Relaxed structures from a DFT study of Ir substituting for Al at the coincidence interface of IrAl(110) with O-terminated α-quartz SiO2(0001)

They can include metastable forms and reference structures, such as a clean host or a free molecule. Learned potentials proposed many of the starting structures, and made any amorphous part.

A periodic cell (Al62Ir64O72Si30), relaxed in r2SCAN with the first 38 atoms held:
228
Lattice="0 8.4671 0 -14.9678 0 0 -0.5509 -0.9643 24.3807" pbc="T T T"
Al -13.237 5.798 0.03
Ir -11.654 3.869 0.143
Al -4.306 5.952 0.079
Ir -8.662 8.091 0.149
Ir -5.742 3.913 0.219
Ir -14.893 3.962 0.206
Ir -8.649 4.043 0.19
Ir -2.746 4.045 0.237
Ir -14.695 8.234 0.212
Ir -11.917 8.236 0.198
Ir -2.844 8.154 0.217
Ir -5.69 8.269 0.213
Si -12.215 1.579 21.498
Si -9.733 5.807 21.552
Si -14.733 5.739 21.717
Si -7.29 1.727 21.75
Si -2.18 1.705 21.793
Si -4.706 5.992 21.775
O -13.592 0.952 21.983
O -0.994 4.904 22.312
O -10.976 5.304 22.412
O -5.91 1.82 22.624
O -8.476 5.984 22.592
O -3.346 6.146 22.655
O -8.473 1.477 22.832
O -11.264 1.665 22.831
O -3.3 1.253 22.92
O -0.937 1.65 22.893
O -5.817 5.534 22.92
O -13.713 5.913 22.992
Al -14.182 0.908 23.604
Al -2.096 5.154 23.636
Al -4.886 0.878 23.799
Al -7.585 5.045 23.811
Al -10.874 5.057 24.145
Al -10.785 0.637 24.218
Al -1.925 0.715 24.338
Al -7.863 0.76 24.372
Al -13.239 3.763 2.09
Al -10.239 3.789 2.136
Al -10.266 8.015 2.076
Al -1.27 8.019 2.148
Ir -14.77 1.712 2.2
Ir -11.744 1.67 2.182
Ir -8.777 1.663 2.151
Ir -5.78 1.688 2.215
Ir -2.785 1.677 2.19
Al -7.263 3.8 2.173
Al -4.27 3.778 2.194
Al -1.299 3.813 2.226
Ir -14.746 5.906 2.186
Ir -11.763 5.9 2.155
Ir -8.781 5.914 2.182
Ir -5.782 5.912 2.198
Ir -2.77 5.936 2.238
Al -13.277 8.041 2.215
Al -7.261 8.008 2.17
Al -4.28 8.041 2.225
Al -13.255 1.688 4.248
Al -10.284 1.677 4.232
Al -13.272 5.916 4.237
Al -10.261 5.916 4.234
Al -7.287 5.921 4.248
Al -7.275 1.675 4.252
Al -4.276 1.682 4.272
Al -1.29 1.686 4.255
Ir -14.749 3.794 4.305
Ir -11.768 3.802 4.272
Ir -8.77 3.778 4.279
Ir -5.781 3.797 4.306
Ir -2.786 3.802 4.31
Al -4.281 5.925 4.264
Al -1.27 5.928 4.277
Ir -14.764 8.043 4.305
Ir -11.762 8.014 4.28
Ir -8.783 8.034 4.278
Ir -5.78 8.025 4.309
Ir -2.774 8.033 4.323
Ir -8.768 5.9 6.345
Ir -14.761 1.673 6.389
Ir -11.767 1.676 6.355
Ir -8.786 1.672 6.354
Ir -5.771 1.662 6.371
Ir -2.78 1.683 6.377
Al -13.28 3.797 6.42
Al -10.275 3.789 6.393
Al -7.258 3.79 6.421
Al -4.296 3.795 6.413
Al -1.266 3.798 6.423
Ir -14.758 5.924 6.384
Ir -11.775 5.907 6.352
Ir -5.78 5.915 6.374
Ir -2.776 5.909 6.374
Al -13.264 8.031 6.433
Al -10.276 8.027 6.409
Al -7.28 8.025 6.423
Al -4.27 8.03 6.454
Al -1.294 8.037 6.463
Al -7.279 1.705 8.443
Ir -11.763 3.795 8.441
Ir -8.789 3.782 8.441
Ir -2.792 3.82 8.428
Al -10.26 5.926 8.41
Al -13.254 1.711 8.502
Al -10.299 1.669 8.512
Al -4.26 1.67 8.538
Al -1.301 1.688 8.547
Ir -14.787 3.823 8.501
Ir -5.731 3.785 8.48
Al -13.3 5.903 8.536
Al -7.271 5.885 8.508
Al -4.267 5.943 8.493
Ir -14.732 8.039 8.521
Ir -11.779 8.037 8.481
Ir -8.77 8.035 8.463
Ir -5.819 8.024 8.51
Ir -2.782 8.045 8.501
Al -1.292 5.946 8.556
Ir -11.71 5.854 10.441
Ir -14.738 1.715 10.514
Ir -8.78 1.687 10.495
Ir -5.814 1.689 10.486
Ir -8.83 5.843 10.458
Ir -5.767 5.778 10.504
Ir -11.75 1.709 10.585
Al -10.288 3.796 10.646
Ir -14.792 5.88 10.61
Ir -2.806 6.121 10.588
Ir -2.825 1.44 10.65
Ir -7.348 8.007 10.822
Ir -4.087 3.783 10.878
Ir -1.455 3.759 10.876
Ir -13.237 8.034 10.855
Al -10.289 7.905 11.149
Al -13.265 3.744 11.165
Al -7.266 3.677 11.162
Al -4.654 7.901 11.303
Al -1.007 -0.388 11.374
Al -7.248 6.038 12.493
Al -10.031 1.683 12.588
Al -4.574 1.784 12.599
Al -12.87 6.076 12.575
Al -2.06 5.199 12.815
Al -1.057 2.235 12.883
O -10.344 -0.04 13.02
O -13.119 4.288 12.987
O -7.568 4.272 12.959
O -4.834 -0.005 13.107
O -1.067 0.314 13.131
O -2.215 3.694 13.819
O -9.482 2.634 13.891
O -14.735 2.491 14.016
O -2.011 6.507 13.964
O -12.149 6.722 13.996
O -6.775 6.785 13.95
O -4.506 2.489 14.153
Si -8.413 3.753 14.299
Si -5.794 -0.502 14.379
Si -13.736 3.659 14.404
Si -11.14 7.893 14.381
Si -1.351 7.867 14.495
Si -3.491 3.5 14.845
O -6.661 0.754 14.9
O -9.18 5.044 14.883
O -11.92 0.703 14.976
O -14.497 4.926 15.06
O -4.234 4.897 15.157
O -2.243 0.435 15.37
O -12.582 3.162 15.432
O -7.359 3.222 15.405
O -15.048 7.449 15.438
O -10.008 7.442 15.447
O -4.846 7.443 15.58
Si -6.916 1.821 16.082
Si -9.471 6.066 16.101
Si -12.072 1.799 16.153
O -2.828 2.914 16.19
Si -14.558 6.083 16.183
Si -4.467 6.043 16.276
Si -2.229 1.474 16.608
O -10.643 2.023 16.867
O -13.113 6.309 16.854
O -8.117 6.326 16.938
O -8.097 1.292 17.047
O -5.572 2.033 16.959
O -0.742 1.705 17.148
O -10.604 5.471 17.086
O -3.101 6.28 17.081
O -13.126 1.283 17.273
O -5.612 5.593 17.323
O -0.61 5.594 17.35
O -3.225 0.939 17.755
Si -9.487 1.456 17.845
Si -11.988 5.744 17.872
Si -7.062 5.74 18.007
Si -14.473 1.451 18.143
Si -2.003 5.788 18.138
Si -4.677 1.5 18.192
O -9.87 0.015 18.466
O -12.435 4.342 18.533
O -7.512 4.286 18.544
O -5.415 0.255 18.872
O -2.494 4.434 18.882
O -14.788 0.117 19.004
O -11.803 6.836 19.043
O -9.312 2.483 19.08
O -14.355 2.696 19.163
O -4.479 2.701 19.255
O -7.004 6.714 19.305
O -1.858 6.924 19.266
Si -10.797 -0.54 19.674
Si -8.433 3.663 19.718
Si -13.303 3.769 19.768
Si -3.511 3.781 19.948
Si -6.225 -0.534 20
Si -0.904 -0.499 20.028
O -11.597 0.695 20.303
O -9.39 4.779 20.349
O -14.105 4.989 20.443
O -1.887 0.635 20.647
O -4.477 4.883 20.635
O -7.242 0.465 20.74
O -12.38 3.069 20.882
O -7.486 3.085 20.906
O -9.939 7.251 20.853
O -2.634 3.071 21.114
O -5.167 7.376 21.106
O -15.148 7.222 21.248

A periodic cell (Al62Ir64O72Si30), relaxed in r2SCAN with the first 38 atoms held:
228
Lattice="0 8.4671 0 -14.9678 0 0 -0.5509 -0.9643 24.3807" pbc="T T T"
Al -13.237 5.798 0.03
Ir -11.654 3.869 0.143
Al -4.306 5.952 0.079
Ir -8.662 8.091 0.149
Ir -5.742 3.913 0.219
Ir -14.893 3.962 0.206
Ir -8.649 4.043 0.19
Ir -2.746 4.045 0.237
Ir -14.695 8.234 0.212
Ir -11.917 8.236 0.198
Ir -2.844 8.154 0.217
Ir -5.69 8.269 0.213
Si -12.215 1.579 21.498
Si -9.733 5.807 21.552
Si -14.733 5.739 21.717
Si -7.29 1.727 21.75
Si -2.18 1.705 21.793
Si -4.706 5.992 21.775
O -13.592 0.952 21.983
O -0.994 4.904 22.312
O -10.976 5.304 22.412
O -5.91 1.82 22.624
O -8.476 5.984 22.592
O -3.346 6.146 22.655
O -8.473 1.477 22.832
O -11.264 1.665 22.831
O -3.3 1.253 22.92
O -0.937 1.65 22.893
O -5.817 5.534 22.92
O -13.713 5.913 22.992
Al -14.182 0.908 23.604
Al -2.096 5.154 23.636
Al -4.886 0.878 23.799
Al -7.585 5.045 23.811
Al -10.874 5.057 24.145
Al -10.785 0.637 24.218
Al -1.925 0.715 24.338
Al -7.863 0.76 24.372
Al -13.237 3.762 2.092
Al -10.242 3.788 2.139
Al -10.269 8.011 2.076
Al -1.268 8.017 2.147
Ir -14.769 1.711 2.201
Ir -11.745 1.667 2.184
Ir -8.778 1.659 2.152
Ir -5.781 1.684 2.213
Ir -2.785 1.675 2.189
Al -7.266 3.799 2.174
Al -4.27 3.777 2.195
Al -1.297 3.811 2.228
Ir -14.745 5.903 2.188
Ir -11.764 5.9 2.157
Ir -8.783 5.913 2.182
Ir -5.784 5.91 2.197
Ir -2.769 5.934 2.237
Al -13.277 8.037 2.215
Al -7.263 8.004 2.168
Al -4.278 8.038 2.223
Al -13.256 1.687 4.249
Al -10.286 1.676 4.232
Al -7.277 1.674 4.248
Al -13.269 5.911 4.242
Al -10.263 5.909 4.238
Al -7.291 5.913 4.248
Al -4.275 1.681 4.269
Al -1.29 1.685 4.253
Ir -14.748 3.791 4.311
Ir -11.769 3.799 4.277
Ir -8.772 3.773 4.28
Ir -5.784 3.793 4.305
Ir -2.787 3.799 4.309
Al -4.282 5.918 4.263
Al -1.269 5.923 4.278
Ir -14.764 8.039 4.306
Ir -11.763 8.011 4.283
Ir -8.785 8.03 4.278
Ir -5.782 8.021 4.303
Ir -2.772 8.03 4.317
Ir -8.766 5.891 6.346
Ir -14.766 1.668 6.388
Ir -11.771 1.671 6.355
Ir -8.783 1.668 6.352
Ir -5.774 1.658 6.367
Ir -2.782 1.678 6.373
Al -13.271 3.795 6.44
Al -10.276 3.786 6.41
Al -7.27 3.787 6.435
Al -4.299 3.792 6.413
Al -1.268 3.795 6.425
Ir -14.759 5.92 6.388
Ir -11.775 5.901 6.361
Ir -5.784 5.91 6.372
Ir -2.78 5.905 6.372
Al -13.263 8.024 6.441
Al -10.29 8.019 6.403
Al -7.281 8.016 6.406
Al -4.261 8.024 6.43
Al -1.295 8.031 6.464
Al -7.273 1.694 8.439
Ir -2.802 3.813 8.427
Al -10.243 5.927 8.426
Ir -8.766 8.008 8.428
Al -13.271 1.711 8.472
Al -10.293 1.661 8.482
Al -4.263 1.671 8.533
Al -1.31 1.684 8.546
Ir -14.796 3.821 8.503
Ir -11.744 3.803 8.476
Ir -8.786 3.789 8.48
Ir -5.741 3.795 8.476
Al -13.297 5.901 8.538
Al -7.271 5.881 8.535
Al -4.275 5.929 8.505
Al -1.302 5.94 8.544
Ir -14.747 8.033 8.527
Ir -11.784 8.02 8.503
Ir -5.793 8.016 8.466
Ir -2.797 8.038 8.496
Ir -8.775 1.55 10.448
Ir -11.691 5.864 10.445
Ir -11.805 1.642 10.487
Ir -14.746 1.728 10.507
Ir -5.809 1.667 10.482
Ir -8.783 5.937 10.542
Ir -2.849 1.455 10.642
Ir -14.813 5.853 10.593
Ir -5.768 5.852 10.559
Ir -2.81 6.105 10.587
Al -7.285 8.021 10.625
Ir -10.297 3.746 10.849
Ir -4.106 3.793 10.902
Ir -1.455 3.755 10.886
Ir -13.277 8.013 10.873
Al -7.424 3.621 11.133
Al -13.2 3.751 11.145
Al -10.374 7.945 11.168
Al -4.506 7.909 11.323
Al -1.007 -0.381 11.359
Al -7.241 5.869 12.547
Al -10.001 1.83 12.558
Al -4.59 1.812 12.601
Al -12.857 6.084 12.581
Al -2.106 5.178 12.822
Al -1.066 2.245 12.89
O -10.413 0.083 12.977
O -7.512 4.145 13.017
O -13.122 4.297 12.979
O -4.853 0.012 13.094
O -1.093 0.319 13.123
O -2.22 3.675 13.836
O -6.859 6.871 13.862
O -14.723 2.485 14.003
O -9.405 2.519 14.011
O -2.033 6.502 13.956
O -12.11 6.741 13.978
O -4.507 2.466 14.177
Si -11.121 -0.533 14.356
Si -5.824 -0.486 14.355
Si -13.729 3.657 14.396
Si -8.385 3.693 14.364
Si -1.367 7.862 14.483
O -6.659 0.773 14.911
Si -3.493 3.477 14.865
O -9.159 5.014 14.875
O -11.925 0.687 15.023
O -14.494 4.919 15.056
O -4.236 4.876 15.168
O -2.252 0.423 15.376
O -12.571 3.161 15.422
O -15.056 7.441 15.412
O -9.948 7.449 15.364
O -7.329 3.243 15.502
O -4.893 7.402 15.537
Si -6.897 1.814 16.123
Si -9.467 6.072 16.062
Si -12.059 1.81 16.17
O -2.825 2.899 16.21
Si -14.574 6.081 16.171
Si -4.487 6.031 16.273
Si -2.218 1.459 16.617
O -10.625 2.04 16.876
O -13.141 6.318 16.86
O -8.126 6.322 16.927
O -5.541 2.006 16.98
O -10.628 5.51 17.036
O -8.078 1.271 17.081
O -0.725 1.693 17.136
O -3.13 6.3 17.084
O -13.108 1.31 17.3
O -5.627 5.586 17.323
O -0.642 5.593 17.324
O -3.197 0.923 17.779
Si -9.479 1.453 17.856
Si -11.997 5.755 17.856
Si -7.078 5.738 18.004
Si -2.022 5.797 18.13
Si -14.467 1.461 18.15
Si -4.651 1.479 18.215
O -9.88 0.01 18.46
O -12.43 4.347 18.522
O -7.525 4.285 18.546
O -5.396 0.231 18.88
O -2.51 4.442 18.875
O -14.784 0.129 19.014
O -11.805 6.833 19.038
O -9.308 2.471 19.099
O -14.366 2.714 19.163
O -4.466 2.682 19.276
O -7.019 6.716 19.299
O -1.854 6.929 19.258
Si -10.802 -0.544 19.672
Si -8.435 3.66 19.726
Si -13.298 3.776 19.762
Si -6.231 -0.54 20
Si -0.904 -0.497 20.028
Si -3.508 3.78 19.953
O -11.6 0.689 20.306
O -9.394 4.774 20.353
O -14.094 4.997 20.444
O -1.892 0.633 20.648
O -4.479 4.879 20.639
O -7.241 0.47 20.733
O -9.939 7.249 20.849
O -12.377 3.066 20.873
O -7.482 3.09 20.912
O -2.621 3.076 21.115
O -5.178 7.372 21.11
O -15.154 7.221 21.248

A periodic cell (Al62Ir64O72Si30), relaxed in r2SCAN with the first 38 atoms held:
228
Lattice="0 8.4671 0 -14.9678 0 0 -0.5509 -0.9643 24.3807" pbc="T T T"
Al -13.237 5.798 0.03
Ir -11.654 3.869 0.143
Al -4.306 5.952 0.079
Ir -8.662 8.091 0.149
Ir -5.742 3.913 0.219
Ir -14.893 3.962 0.206
Ir -8.649 4.043 0.19
Ir -2.746 4.045 0.237
Ir -14.695 8.234 0.212
Ir -11.917 8.236 0.198
Ir -2.844 8.154 0.217
Ir -5.69 8.269 0.213
Si -12.215 1.579 21.498
Si -9.733 5.807 21.552
Si -14.733 5.739 21.717
Si -7.29 1.727 21.75
Si -2.18 1.705 21.793
Si -4.706 5.992 21.775
O -13.592 0.952 21.983
O -0.994 4.904 22.312
O -10.976 5.304 22.412
O -5.91 1.82 22.624
O -8.476 5.984 22.592
O -3.346 6.146 22.655
O -8.473 1.477 22.832
O -11.264 1.665 22.831
O -3.3 1.253 22.92
O -0.937 1.65 22.893
O -5.817 5.534 22.92
O -13.713 5.913 22.992
Al -14.182 0.908 23.604
Al -2.096 5.154 23.636
Al -4.886 0.878 23.799
Al -7.585 5.045 23.811
Al -10.874 5.057 24.145
Al -10.785 0.637 24.218
Al -1.925 0.715 24.338
Al -7.863 0.76 24.372
Al -13.238 3.767 2.089
Al -10.237 3.794 2.135
Al -10.265 8.017 2.073
Al -1.27 8.022 2.143
Ir -14.768 1.716 2.196
Ir -11.742 1.674 2.181
Ir -8.776 1.667 2.151
Ir -5.779 1.691 2.212
Ir -2.785 1.681 2.186
Al -7.262 3.805 2.173
Al -4.269 3.784 2.193
Al -1.299 3.817 2.225
Ir -14.745 5.909 2.183
Ir -11.761 5.903 2.155
Ir -8.778 5.918 2.182
Ir -5.782 5.917 2.196
Ir -2.77 5.94 2.235
Al -13.276 8.044 2.211
Al -7.26 8.013 2.167
Al -4.279 8.045 2.223
Al -13.254 1.695 4.241
Al -10.28 1.683 4.231
Al -7.271 1.684 4.248
Al -1.29 1.694 4.248
Al -13.269 5.919 4.234
Al -10.256 5.922 4.234
Al -4.274 1.689 4.268
Ir -14.746 3.8 4.301
Ir -11.763 3.806 4.273
Ir -8.769 3.785 4.281
Ir -5.777 3.805 4.302
Ir -2.785 3.808 4.307
Al -7.286 5.925 4.25
Al -4.279 5.93 4.262
Al -1.272 5.931 4.273
Ir -14.764 8.048 4.297
Ir -11.76 8.019 4.274
Ir -8.779 8.043 4.278
Ir -5.781 8.031 4.304
Ir -2.771 8.039 4.316
Ir -14.76 1.685 6.378
Ir -11.77 1.675 6.352
Ir -8.776 1.689 6.357
Ir -5.769 1.672 6.366
Ir -2.776 1.69 6.37
Al -13.273 3.807 6.416
Al -10.269 3.802 6.402
Al -7.249 3.805 6.414
Al -4.288 3.806 6.415
Al -1.273 3.806 6.42
Ir -14.757 5.928 6.376
Ir -11.771 5.92 6.353
Ir -8.765 5.91 6.353
Ir -5.777 5.928 6.372
Ir -2.775 5.918 6.373
Al -13.266 8.036 6.408
Al -10.28 8.036 6.391
Al -7.285 8.034 6.421
Al -4.261 8.037 6.431
Al -1.287 8.045 6.458
Ir -11.762 3.812 8.44
Ir -2.788 3.826 8.439
Al -10.247 5.921 8.431
Al -13.265 1.729 8.485
Al -10.301 1.714 8.484
Al -7.257 1.709 8.458
Al -4.245 1.686 8.525
Al -1.298 1.686 8.543
Ir -14.791 3.83 8.486
Ir -8.746 3.816 8.453
Ir -5.736 3.812 8.468
Al -13.306 5.909 8.519
Al -7.265 5.914 8.534
Al -4.269 5.946 8.511
Al -1.288 5.961 8.548
Ir -14.707 8.049 8.488
Ir -5.798 8.034 8.47
Ir -11.746 8.055 8.531
Ir -8.813 8.058 8.461
Ir -2.785 8.052 8.482
Ir -11.754 5.792 10.441
Ir -14.731 1.692 10.51
Ir -8.798 1.722 10.461
Ir -5.758 1.662 10.484
Ir -8.787 5.944 10.527
Al -7.342 -0.374 10.612
Ir -2.813 1.485 10.643
Ir -11.794 1.832 10.55
Ir -14.781 5.941 10.6
Ir -5.778 5.875 10.557
Ir -2.793 6.119 10.582
Al -10.2 3.839 10.656
Ir -13.106 -0.414 10.891
Ir -4.093 3.816 10.921
Ir -1.418 3.784 10.888
Ir -10.492 8.027 10.925
Al -7.203 3.638 11.164
Al -13.406 3.774 11.208
Al -4.498 7.914 11.324
Al -1.021 -0.375 11.374
Al -7.257 5.894 12.535
Al -9.889 1.562 12.599
Al -4.554 1.809 12.606
Al -12.864 6.093 12.6
Al -2.095 5.182 12.821
Al -1.055 2.23 12.877
O -7.507 4.166 13.014
O -13.151 4.303 13.004
O -10.297 -0.069 13.117
O -4.835 0.007 13.099
O -1.072 0.302 13.133
O -2.218 3.676 13.827
O -9.454 2.569 13.912
O -6.866 6.885 13.854
O -14.734 2.476 14.016
O -2.022 6.495 13.965
O -12.14 6.68 14.035
O -4.498 2.46 14.184
Si -8.407 3.697 14.337
Si -5.817 -0.489 14.352
Si -13.739 3.643 14.422
Si -11.14 7.86 14.422
Si -1.349 7.85 14.495
O -6.656 0.77 14.906
Si -3.484 3.477 14.863
O -9.175 5.011 14.876
O -11.952 0.646 15.032
O -14.508 4.887 15.108
O -4.237 4.87 15.17
O -2.237 0.413 15.382
O -12.569 3.134 15.425
O -15.039 7.426 15.425
O -7.374 3.214 15.482
O -10.022 7.406 15.504
O -4.896 7.393 15.541
Si -6.904 1.805 16.119
Si -9.471 6.02 16.111
Si -12.062 1.78 16.169
O -2.81 2.9 16.205
Si -14.552 6.073 16.197
Si -4.473 6.027 16.276
Si -2.212 1.458 16.616
O -10.618 2.008 16.857
O -13.102 6.299 16.86
O -8.105 6.282 16.931
O -5.548 2.017 16.973
O -8.072 1.252 17.086
O -0.721 1.69 17.142
O -10.595 5.413 17.102
O -3.102 6.294 17.065
O -13.102 1.304 17.32
O -5.598 5.583 17.344
O -0.61 5.616 17.372
O -3.203 0.927 17.771
Si -9.478 1.441 17.854
Si -11.981 5.72 17.875
Si -7.054 5.723 18.017
Si -2.015 5.8 18.138
Si -14.468 1.448 18.161
Si -4.656 1.485 18.207
O -9.873 0.004 18.476
O -12.453 4.322 18.529
O -7.499 4.271 18.559
O -5.4 0.236 18.874
O -2.511 4.442 18.873
O -14.792 0.107 19.009
O -11.79 6.811 19.048
O -9.312 2.477 19.084
O -14.378 2.689 19.19
O -4.469 2.685 19.272
O -7.01 6.712 19.304
O -1.881 6.929 19.274
Si -10.802 -0.55 19.68
Si -8.436 3.659 19.724
Si -13.314 3.762 19.773
Si -6.227 -0.538 19.999
Si -0.913 -0.502 20.031
Si -3.509 3.78 19.952
O -11.607 0.685 20.304
O -9.392 4.781 20.346
O -14.103 4.992 20.445
O -1.892 0.636 20.647
O -4.48 4.879 20.639
O -7.238 0.471 20.732
O -12.379 3.068 20.883
O -7.492 3.089 20.917
O -9.939 7.254 20.863
O -2.624 3.076 21.115
O -5.172 7.375 21.11
O -15.157 7.22 21.25

A periodic cell (Al62Ir64O72Si30), relaxed in r2SCAN with the first 38 atoms held:
228
Lattice="0 8.4671 0 -14.9678 0 0 -0.5509 -0.9643 24.3807" pbc="T T T"
Al -13.237 5.798 0.03
Ir -11.654 3.869 0.143
Al -4.306 5.952 0.079
Ir -8.662 8.091 0.149
Ir -5.742 3.913 0.219
Ir -14.893 3.962 0.206
Ir -8.649 4.043 0.19
Ir -2.746 4.045 0.237
Ir -14.695 8.234 0.212
Ir -11.917 8.236 0.198
Ir -2.844 8.154 0.217
Ir -5.69 8.269 0.213
Si -12.215 1.579 21.498
Si -9.733 5.807 21.552
Si -14.733 5.739 21.717
Si -7.29 1.727 21.75
Si -2.18 1.705 21.793
Si -4.706 5.992 21.775
O -13.592 0.952 21.983
O -0.994 4.904 22.312
O -10.976 5.304 22.412
O -5.91 1.82 22.624
O -8.476 5.984 22.592
O -3.346 6.146 22.655
O -8.473 1.477 22.832
O -11.264 1.665 22.831
O -3.3 1.253 22.92
O -0.937 1.65 22.893
O -5.817 5.534 22.92
O -13.713 5.913 22.992
Al -14.182 0.908 23.604
Al -2.096 5.154 23.636
Al -4.886 0.878 23.799
Al -7.585 5.045 23.811
Al -10.874 5.057 24.145
Al -10.785 0.637 24.218
Al -1.925 0.715 24.338
Al -7.863 0.76 24.372
Al -13.235 3.767 2.092
Al -10.237 3.794 2.135
Al -10.266 8.017 2.075
Al -1.264 8.023 2.146
Ir -14.762 1.716 2.199
Ir -11.74 1.674 2.183
Ir -8.775 1.664 2.152
Ir -5.776 1.69 2.212
Ir -2.779 1.68 2.187
Al -7.262 3.804 2.171
Al -4.265 3.782 2.192
Al -1.293 3.816 2.226
Ir -14.739 5.909 2.186
Ir -11.76 5.904 2.156
Ir -8.778 5.92 2.18
Ir -5.78 5.916 2.194
Ir -2.762 5.94 2.233
Al -13.273 8.045 2.214
Al -7.259 8.012 2.167
Al -4.274 8.045 2.221
Al -10.28 1.684 4.234
Al -7.27 1.685 4.247
Al -13.264 5.919 4.241
Al -10.257 5.92 4.234
Al -7.284 5.923 4.245
Al -13.247 1.694 4.252
Al -4.267 1.69 4.264
Al -1.278 1.693 4.252
Ir -14.739 3.799 4.309
Ir -11.76 3.806 4.277
Ir -8.767 3.785 4.278
Ir -5.774 3.804 4.298
Ir -2.776 3.807 4.306
Al -4.271 5.927 4.254
Al -1.259 5.932 4.273
Ir -14.754 8.047 4.306
Ir -11.757 8.019 4.281
Ir -8.776 8.04 4.278
Ir -5.775 8.03 4.303
Ir -2.763 8.039 4.314
Ir -8.762 5.907 6.349
Ir -14.75 1.68 6.394
Ir -11.759 1.68 6.361
Ir -8.775 1.687 6.356
Ir -5.762 1.68 6.364
Ir -2.767 1.689 6.367
Al -13.263 3.805 6.432
Al -10.263 3.797 6.404
Al -7.244 3.801 6.411
Al -4.285 3.801 6.4
Al -1.261 3.806 6.426
Ir -14.749 5.931 6.388
Ir -11.764 5.917 6.359
Ir -5.767 5.915 6.365
Ir -2.764 5.918 6.365
Al -13.258 8.038 6.441
Al -10.278 8.038 6.394
Al -7.279 8.035 6.408
Al -4.244 8.039 6.421
Al -1.276 8.043 6.462
Al -7.27 1.684 8.437
Ir -11.728 3.804 8.448
Ir -2.811 3.822 8.423
Al -10.247 5.929 8.44
Ir -8.793 8.044 8.438
Ir -5.771 8.041 8.442
Al -13.239 1.722 8.511
Al -10.284 1.688 8.525
Al -4.239 1.677 8.508
Al -1.296 1.7 8.543
Ir -14.78 3.829 8.499
Ir -8.72 3.815 8.473
Al -13.29 5.906 8.537
Al -7.249 5.939 8.494
Al -4.249 5.953 8.467
Ir -14.724 8.045 8.537
Ir -11.764 8.042 8.49
Ir -2.769 8.051 8.487
Ir -5.759 3.819 8.562
Al -1.29 5.943 8.551
Ir -8.765 1.647 10.494
Ir -5.766 1.611 10.451
Ir -14.735 1.729 10.511
Ir -11.723 5.824 10.452
Ir -8.743 6.002 10.492
Ir -5.713 5.996 10.498
Al -7.297 -0.398 10.627
Ir -2.839 1.509 10.624
Ir -11.729 1.764 10.595
Ir -14.791 5.901 10.603
Ir -2.825 6.1 10.571
Al -10.14 3.854 10.663
Ir -13.241 -0.402 10.861
Ir -7.167 3.784 10.887
Ir -4.196 3.819 10.905
Ir -1.446 3.787 10.893
Al -13.299 3.754 11.183
Al -10.447 7.901 11.169
Al -1.069 -0.366 11.335
Al -4.413 7.965 11.349
Al -7.23 5.782 12.517
Al -10.033 1.659 12.589
Al -4.597 1.866 12.6
Al -12.885 6.082 12.579
Al -2.081 5.203 12.815
Al -1.072 2.253 12.88
O -10.365 -0.063 13.018
O -13.134 4.293 12.995
O -4.829 0.057 13.095
O -1.099 0.324 13.108
O -7.52 4.152 13.13
O -2.232 3.695 13.821
O -6.825 6.878 13.76
O -9.525 2.567 13.936
O -14.745 2.489 14.016
O -2.032 6.516 13.957
O -12.18 6.721 14.008
O -4.522 2.49 14.186
Si -5.826 -0.482 14.321
Si -13.741 3.652 14.413
Si -8.459 3.678 14.38
Si -11.154 7.879 14.39
Si -1.36 7.876 14.477
O -6.689 0.756 14.891
Si -3.495 3.497 14.862
O -9.244 4.983 14.925
O -11.924 0.689 14.994
O -14.504 4.914 15.077
O -4.236 4.894 15.17
O -2.247 0.436 15.367
O -12.581 3.151 15.433
O -15.05 7.45 15.406
O -10.016 7.417 15.441
O -4.916 7.406 15.522
O -7.463 3.174 15.552
Si -6.936 1.766 16.13
Si -9.5 6.041 16.114
Si -12.058 1.796 16.162
O -2.818 2.915 16.2
Si -14.576 6.091 16.176
Si -4.496 6.047 16.271
Si -2.217 1.473 16.608
O -10.616 2.013 16.86
O -13.141 6.322 16.87
O -8.132 6.306 16.93
O -5.567 1.988 16.965
O -8.078 1.177 17.109
O -0.723 1.696 17.132
O -10.63 5.487 17.124
O -3.142 6.325 17.086
O -13.104 1.292 17.296
O -5.631 5.591 17.323
O -0.652 5.619 17.329
O -3.205 0.937 17.764
Si -9.486 1.419 17.858
Si -12.024 5.746 17.891
Si -7.08 5.734 18.009
Si -14.467 1.444 18.145
Si -2.037 5.808 18.13
Si -4.663 1.481 18.201
O -9.919 -0.015 18.461
O -12.469 4.329 18.523
O -7.523 4.281 18.552
O -5.39 0.229 18.88
O -2.523 4.446 18.863
O -14.794 0.105 18.995
O -9.305 2.456 19.087
O -11.849 6.817 19.084
O -14.372 2.68 19.179
O -4.481 2.69 19.258
O -7.019 6.716 19.302
O -1.875 6.926 19.273
Si -10.826 -0.558 19.684
Si -8.442 3.652 19.722
Si -13.318 3.758 19.771
Si -3.517 3.779 19.944
Si -6.229 -0.54 19.999
Si -0.909 -0.502 20.027
O -11.604 0.692 20.307
O -9.4 4.769 20.352
O -14.113 4.982 20.445
O -1.886 0.634 20.649
O -4.482 4.878 20.639
O -7.239 0.471 20.732
O -12.381 3.067 20.88
O -7.491 3.088 20.912
O -9.944 7.249 20.853
O -2.629 3.07 21.104
O -5.177 7.372 21.111
O -15.148 7.22 21.244
